Crystal & Space group & System & Theory & Lowest ω$_{opt}$(Γ) (< 0 if imaginary) [cm-1] \\
\hline
ordered Cd$_{0.2}$Hg$_{0.6}$Zn$_{0.2}$S & R3m & external pressure of 2 GPa & PBEsol & 18.09 \\